1. orthorhombic CrO3 [Ama2]: r2SCAN+rVV10 shifted to the HSE06 gap static refractive index n(0) 2.21, electronic dielectric constant 4.88, real part of the complex refractive index at 589 nm 2.33, long-wavelength birefringence 0.142, birefringence Δn at 589 nm 0.127, V-number 13; vs experiment: CrO3 (Ama2): refractive index = 1.874 (film, at 564 nm)
2. PbZrO4 [I41md]: r²SCAN electron occupation of the 6s subshell per lead atom 0.9, VBM-referenced center of mass of the occupied Pb 6s partial DOS -6.95 eV, electron occupation of the 6p subshell per lead atom 0.8, VBM-referenced center of mass of the occupied Pb 6p partial DOS -3.48 eV, electron occupation of the 4d subshell per zirconium atom 1.6, VBM-referenced center of mass of the occupied Zr 4d partial DOS -2.99 eV
3. tetragonal RhNi2Nb2 [P4/mbm]: r²SCAN average interband dielectric loss factor ε″ over the 800–2500 nm band 40
4. monoclinic In3ScY2Te6 [C2/m]: r2SCAN+rVV10 DOS at EF with SOC 0.06 per eV per atom
5. tetragonal Ga8Pd4Ba [I4/mmm]: r²SCAN average Ba Bader charge 1.15 e, average Pd Bader charge -0.61 e, average Ga Bader charge 0.16 e
6. K3Na2TlF6 [C2/m]: r²SCAN EFG Vzz (Na) 0.53 ×10²¹ V/m², electric field gradient asymmetry η at the sodium nucleus 0.87, absolute value of the nuclear quadrupole coupling constant of sodium 1.33 MHz, maximum sodium nuclear quadrupole resonance (NQR) frequency 0.745 MHz, EFG Vzz (Tl) -7.77 ×10²¹ V/m², electric field gradient asymmetry η at the thallium nucleus 0.63
7. orthorhombic MgAg2F4 [Cmmm]: r²SCAN V/N 16 Å^3/atom
8. sinoite (Si2ON2): r²SCAN electron occupation of the 3p subshell per silicon atom 1.0, VBM-referenced center of mass of the occupied Si 3p partial DOS -5.08 eV, electron occupation of the 2p subshell per oxygen atom 5.2, VBM-referenced center of mass of the occupied O 2p partial DOS -3.97 eV, electron occupation of the 2p subshell per nitrogen atom 4.6, VBM-referenced center of mass of the occupied N 2p partial DOS -3.52 eV
9. triclinic TiGaIn2Br6 [P-1]: r2SCAN+U+rVV10 magnetic moment at the Ti site 0.88 μ_B
10. Fr2SiF6 [Fm-3m]: r²SCAN average Fr Bader charge 0.96 e, average Si Bader charge 3.41 e, average F Bader charge -0.89 e
11. monoclinic Pa2CoS6 [P21/c]: r²SCAN hull distance 0.0 meV/atom, E_coh 5.41 eV per atom, ρ 6.72 g cm⁻³, ΔHf (incl. SOC) -1.512 eV per atom
12. CuSBr [P-3m1]: r2SCAN+rVV10 ⟨V_Bader⟩(Cu) 11.1 Å³, ⟨V_Bader⟩(S) 19.8 Å³, ⟨V_Bader⟩(Br) 29.1 Å³
13. tetragonal CuRb3F5 [P4/mbm]: r²SCAN density-of-states mass of conduction electrons 26 m_0, effective DOS Nc (T = 300 K) 3.4e+21 cm⁻³, spacing of the two lowest conduction bands in the spin channel of the CBM 0.00 eV, energy offset to the CBM of the other spin channel 2.24 eV, density-of-states mass md* for holes 25 m_0, Nv at 300 K 3.1e+21 cm⁻³
14. Cu5AgZn6 [Cmmm]: r²SCAN optical reflectivity R at 450 nm 56 %, optical reflectivity R at 550 nm 57 %, optical reflectivity R at 633 nm 86 %, optical reflectivity R at 650 nm 91 %
15. tetragonal In6Ba [P4/nbm]: r²SCAN Ba-5d N(EF) per eV per Ba atom 0.39, In-5s N(EF) per eV per In atom 0.047, In-5p N(EF) per eV per In atom 0.19
16. tetragonal GaCoHf4 [I422]: r²SCAN magnetisation μ0M 0.054 T, Fermi-level spin polarization -10 %
17. MoSbO5 [P21/c]: r2SCAN+U Mo-projected spin moment magnitude from a calculation with spin-orbit coupling 0.49 μ_B
18. orthorhombic CoSmC2 [Amm2]: r²SCAN electron occupation of the 5d subshell per samarium atom 2.0, occupied Sm 5d band centre relative to EF -3.66 eV, electron occupation of the 3d subshell per cobalt atom 7.8, occupied Co 3d band centre relative to EF -1.77 eV, electron occupation of the 2p subshell per carbon atom 3.2, occupied C 2p band centre relative to EF -5.02 eV
19. Cs2MgNp2S6 [C2/m]: r2SCAN+rVV10 absolute value of the nuclear quadrupole coupling constant of magnesium 1.21 MHz, maximum magnesium nuclear quadrupole resonance (NQR) frequency 0.328 MHz
20. orthorhombic UPbO4 [Pbcm]: r²SCAN G-modulus 34.1 GPa, Young's modulus E 90.2 GPa, transverse contraction ratio 0.32, ρ 9.20 g cm⁻³, bulk modulus 81.7 GPa, universal anisotropy index A^U 0.94
21. PrScS3 [Pnma]: r²SCAN (remark: 4f levels left out) calculated Eg 2.2 eV
22. monoclinic UNaO2F2 [P21/c]: r2SCAN+U electron occupation of the 6d subshell per uranium atom 1.5, VBM-referenced center of mass of the occupied U 6d partial DOS -3.98 eV, electron occupation of the 5f subshell per uranium atom 2.5, VBM-referenced center of mass of the occupied U 5f partial DOS -1.57 eV, electron occupation of the 2p subshell per oxygen atom 4.6, VBM-referenced center of mass of the occupied O 2p partial DOS -2.57 eV
23. FeC2O4·2H2O [C2/c]: HSE06 maximum magnitude of the atomic-sphere moment μ(Fe) 3.51 μ_B
24. CaAg5Al7 [Imm2]: r²SCAN resistivity–mean free path product along the worst axis 20.9 ×10⁻¹⁶ Ω m²